First-principles data

Q: What does the filling of voids (a learned potential's choice of filling) give for V₅O₆ (No. 70) (element: Li)?
A: The number of Li atoms inserted per formula unit is 1.